Simulation summary

## Ba₂Bi₂O₂Te₃ (C2/m, monoclinic), (0 1 0) facet, film 4.3 angstroms in thickness
PBEsol results
electron affinity: 3.02 eV